When rhombohedral sodium niobate in #161 is calculated with DFT-r2SCAN, the maximum zone-centre phonon frequency ω_max of the modelled cell is 916.4 1/cm. When orthorhombic KCuCdS₂ in #67 is calculated with DFT-PBEsol, the maximum zone-centre phonon frequency ω_max of the modelled cell is 408.1 1/cm.